Calculated properties

NdTe2 (space group P4/nmm, No. 129) by PBEsol → lattice constant a 4.419 angstrom, cell parameter along the c axis 9.013 angstrom, density ρ 7.539 g/cm^3, avg. NN distance rNN 3.190 angstrom, mean Nd–neighbor distance (9 nearest neighbors) 3.273 angstrom; vs experiment: a = 4.377, c = 9.06 Å (Cu2Sb type)
YAgAl (space group P-6m2), neutral Y-on-Ag antisite, 36-atom cell by r2SCAN → DOS near EF (about ±0.4 eV) 0.557 states/eV per atom
Pd4AuSn(110) surface (space group C2/m, No. 12), 14.2 Å slab by HISS → DOS near EF (about ±0.2 eV) 0.286 states/eV per atom
Na4Cd4AsP3 (space group P-43m, No. 215) by PBEsol → incompressibility 49 GPa
Y2Ru3CoSi4 (space group P-4m2) by r2SCAN → DOS near EF (about ±0.4 eV) 0.445 states/eV per atom
CaAuAs (space group P63mc) by LDA (remark: doubtful: it includes the strain energy of another functional's geometry) → ΔEf -0.9 eV/atom
Ca2Rh(111) surface (space group Fm-3m, No. 225), 11.8 Å slab by HSE06 → theoretical electronic band gap 0.0 eV
Pb7Se6Te (space group R-3m, No. 166), neutral Se_Pb defect (site 3 of 4), 42-atom host supercell by LDA (remark: doubtful: the moment doesn't fit the electron count, so bands are partly filled on this k-mesh) → net spin magnetisation per cell 1.262 Bohr magnetons, maximum site-projected spin moment 0.507 Bohr magnetons